Simulation summary

Al<sub>4</sub>Nb<sub>2</sub>Y in I4/mmm, no. 139, neutral Al<sub>Nb</sub> center, calculated in a cell of 28 atoms
functional: optB88-vdW
remark: doubtful: the average over energy may be far from the value at the Fermi level itself, and can even change the other way
DOS within ~0.4 eV of E<sub>F</sub>: 0.602 states/eV per atom

Pd<sub>2</sub>Pt<sub>2</sub>Ca<sub>2</sub>P<sub>3</sub> in I-4m2, no. 119
functional: MS2
DOS within ~0.4 eV of E<sub>F</sub>: 0.368 states/eV per atom

Rh<sub>2</sub>Mo in Pnma, no. 62
functional: HSE06
DOS within ~0.4 eV of E<sub>F</sub>: 0.473 states/eV per atom

Ta3VCr7Al in P3m1, neutral Ta vacancy (next to 1 Al, 12 Cr and 3 Ta), 36-atom cell
functional: r²SCAN
DOS within ~0.4 eV of E<sub>F</sub>: 0.850 states/eV per atom